Calculated properties

Compound & Symmetry & Theory & Computed band gap [eV] & measured \\
\hline
CrB2 & P63/mmc & GGA-PBE & 0.00 & CrB2 (P6/mmm): band gap = 0 eV (a metal, no gap) \\